DFT results

Q: What does r2SCAN give for Y₃Pd₃Ga₂ in Cmcm, #63?
A: The ε′(633 nm) is -12 and the imaginary part of the dielectric function at 633 nm is 15.

Q: What does r2SCAN give for Mn₂PtAl in I4̄m2, #119 (remark: metallic, and in good metals electrons carry most of the heat)?
A: The B/G ratio is 1.97, the longitudinal sound velocity is 4.85 km/s, the transverse speed of sound is 2.67 km/s, the average speed of sound is 2.97 km/s, the Θ_D is 364 K and the κ_L,min is 0.96 W/(m K).

Task: estimate the r2SCAN+rVV10 result for C10H8CoN6O4S2 in P-1.
Answer: avg. Bader vol. (Co) 8.8 Å^3, avg. Bader vol. (C) 10.1 Å^3, avg. Bader vol. (O) 13.7 Å^3, avg. Bader vol. (N) 12.0 Å^3, avg. Bader vol. (H) 4.9 Å^3 and avg. Bader vol. (S) 30.0 Å^3

Q: What does r2SCAN+U shifted to the HSE06 gap give for Cs₃UF₇ in Cm, #8?
A: The 589 nm refractive index along an indicatrix axis inclined at 19° to a is 1.49, the refractive index at 589 nm at 20° to the c axis is 1.50 and the refractive index for 589 nm light polarised parallel to the b-axis is 1.50.

Task: estimate the r2SCAN+U+rVV10 result for C₆H₂₄Ba₂N₂NiO₂₄ in P1̄, #2.
Answer: absolute value of the nuclear quadrupole coupling constant of nickel 10.5 MHz, highest NQR transition frequency for Ni 5.55 MHz, V_zz(N) -0.39 ×10²¹ V/m², EFG asymmetry parameter η at the N site 0.69, absolute value of the nuclear quadrupole coupling constant of nitrogen 0.195 MHz and highest NQR transition frequency for N 0.180 MHz

Task: estimate the r2SCAN result for TaRhCu4 in F-43m (remark: metallic, and in good metals electrons carry most of the heat).
Answer: κ_e (Wiedemann–Franz, 300 K) 32 W/(m K), B/G ratio 2.42, longitudinal sound velocity 5.32 km/s, transverse speed of sound 2.74 km/s, average speed of sound 3.07 km/s, Θ_D 393 K and κ_L,min 1.1 W/(m K)

Task: estimate the r2SCAN+rVV10 result for Na₃Tb₂DyTe₆ in C2/m, #12.
Answer: shortest Dy–Te bond length 3.08 angstrom, shortest Tb–Te bond length 3.09 angstrom and shortest Na–Te bond length 3.20 angstrom

Q: What does r2SCAN give for Ba₂Ag₁₅Sn₂ in R3̄m, #166?
A: The average partial charge on barium by Bader partitioning is 1.30 e, the average partial charge on silver by Bader partitioning is -0.18 e and the average partial charge on tin by Bader partitioning is 0.07 e.

Q: What does r2SCAN+SOC give for Rb₂KAuO₂ in Pnnm, #58?
A: The valence-band spin-splitting energy is 0.00 meV, the k-linear spin-splitting coefficient of the valence band is 0.00 eV Å, the CB spin splitting is 0.00 meV and the linear spin-splitting coefficient of the conduction band is 0.00 eV Å.

Q: What does r2SCAN+rVV10 give for Ba₃PbBr₄F₄ in P4mm, #99?
A: The average partial charge on barium by Bader partitioning is 1.63 e, the average partial charge on lead by Bader partitioning is 1.46 e, the average partial charge on bromine by Bader partitioning is -0.75 e and the average partial charge on fluorine by Bader partitioning is -0.84 e.

Q: What does r2SCAN give for Sc₂Mg₂Cu₂AuZn in P4̄m2, #115?
A: The ε′(633 nm) is -6.0 and the imaginary part of the dielectric function at 633 nm is 7.4.

Q: What does r2SCAN+rVV10 give for Rb₂PbHg₂Se₄ in C2/m, #12?
A: The shortest Hg–Se bond length is 2.58 angstrom, the shortest Pb–Se bond length is 3.09 angstrom and the shortest Rb–Se bond length is 3.53 angstrom.